First-principles data

Calculations on an O vacancy with extra Cl near the Si(001)/SiO₂ interface, model 2 (0.8 Å on the silicon side of interface no. 1) with HISS (remark: one site in one model; not checked against measurements) yield a ΔE_rxn for passivation (ref. molecular Cl₂, E_F at Si midgap, neg. = exothermic) of -0.65 eV and an E(products) − E(reactants) for passivation by HCl yielding 1/2 H₂, with ε_F at silicon midgap of 0.37 eV.
With DFT-r2SCAN, we obtain for an O vacancy with added Cl near the interface of amorphous La2O3 on amorphous SiO2 (0.5 Å into the amorphous La2O3 from interface 1) (remark: one site in one model; not checked against measurements) a ΔE of the passivation reaction with Cl₂ molecules as reference, E_F = midgap of a-La₂O₃ (ΔE < 0 exothermic) of -2.48 eV and an energy change on passivation from HCl, evolving 1/2 H₂, with the Fermi level at midgap of amorphous La₂O₃ (exothermic < 0) of -1.51 eV.